r²SCAN+U predicts that monoclinic F2FeNaO6P2 (P21/c) has a Pugh's ductility index (B/G) of 1.95, a compressional wave velocity of 5.54 km s⁻¹, a shear-wave speed cs of 3.06 km s⁻¹, a Debye velocity of 3.41 km s⁻¹, a T_Debye of 439 K and an amorphous limit of the lattice thermal conductivity of 1.2 W/m·K.
r²SCAN gives TbScO3 (Pnma) a 5d orbital population per Tb atom (occupied states) of 1.2, a centroid of the occupied Tb 5d PDOS (E_VBM = 0) of -2.25 eV, a 3d orbital population per Sc atom (occupied states) of 1.2, a centroid of the occupied Sc 3d PDOS (E_VBM = 0) of -2.26 eV, a 2p orbital population per O atom (occupied states) of 5.0 and a centroid of the occupied O 2p PDOS (E_VBM = 0) of -1.64 eV.
r²SCAN+U gives triclinic CuNi2O6Te (P1) an energy above the ground-state hull of 31 meV/atom, a ρ of 6.37 g cm⁻³ and a formation energy E_f calculated with spin–orbit coupling (SOC) of -1.128 eV atom⁻¹.
r²SCAN predicts that Y3Ga3Ge (Imm2) (remark: metallic, and in good metals electrons carry most of the heat) has a Pugh's ductility index (B/G) of 1.39, a compressional wave velocity of 5.13 km s⁻¹, a shear-wave speed cs of 3.11 km s⁻¹, a Debye velocity of 3.44 km s⁻¹, a T_Debye of 363 K and an amorphous limit of the lattice thermal conductivity of 0.79 W/m·K.
HSE gives rhombohedral CoF6Sn (R-3) a maximum magnitude of the atomic-sphere moment μ(Co) of 2.67 Bohr magnetons.
r²SCAN predicts that MgV4Ir5 (P4/mmm) has a mean atoms-in-molecules (AIM) basin volume for Mg of 5.1 Å3, a mean atoms-in-molecules (AIM) basin volume for V of 8.9 Å3 and a mean atoms-in-molecules (AIM) basin volume for Ir of 19.9 Å3.
r²SCAN+rVV10 gives CsCdPuTe3 (Cmcm) a centroid of the occupied Pu 5f PDOS (E_VBM = 0) of -0.83 eV, a 5s orbital population per Te atom (occupied states) of 1.7, a centroid of the occupied Te 5s PDOS (E_VBM = 0) of -10.77 eV, a 5p orbital population per Te atom (occupied states) of 4.7 and a centroid of the occupied Te 5p PDOS (E_VBM = 0) of -2.12 eV.
r²SCAN gives NiSi (C2/m) a DOS(EF) of 0.29 per eV per atom.
r²SCAN gives trigonal Li2Mg6Pd (P-3m1) an E_f of -0.21 eV atom⁻¹.
r²SCAN gives ScHfZr2P4 (P2/m) an elastic stiffness C11 of 238 GPa, an elastic stiffness C12 of 68.2 GPa, an elastic stiffness C13 of 96.5 GPa, an elastic stiffness C22 of 237 GPa, an elastic stiffness C23 of 96.4 GPa and an elastic stiffness C33 of 208 GPa.
r²SCAN+rVV10 gives monoclinic AgI4K2 (P21/m) a density of states at the Fermi energy including spin-orbit interaction of 0.10 per eV per atom.
r²SCAN predicts that SrAl2Sn2 (I4/mmm) has a closest Al–Sn contact distance of 2.79 Å and a closest Sr–Sn contact distance of 3.57 Å.
r²SCAN+rVV10 gives orthorhombic Cs2Cu2Se4Zr (C222) a computed band gap of 1.99 eV.
r²SCAN predicts that rhombohedral Ba3Ca2Mg7 (R-3m) has an elastic stiffness C11 of 34.7 GPa, an elastic stiffness C12 of 16.3 GPa, an elastic stiffness C13 of 12.4 GPa, an elastic stiffness C33 of 47.1 GPa, an elastic stiffness C44 of 11.2 GPa and an elastic stiffness C14 of 0.2 GPa.
r²SCAN gives orthorhombic C2ReU (Pnma) a 6d-projected local density of states at the Fermi level per eV per uranium atom of 0.11, a 5f-projected local density of states at the Fermi level per eV per uranium atom of 1.27, a 5d-projected local density of states at the Fermi level per eV per rhenium atom of 0.39 and a 2p-projected local density of states at the Fermi level per eV per carbon atom of 0.066.
r²SCAN predicts that orthorhombic SnTi12Zn3 (Pmmm) has a Vzz(Sn) of 1.64 ×10²¹ V/m² and a Sn quadrupolar asymmetry parameter ηQ of 0.27.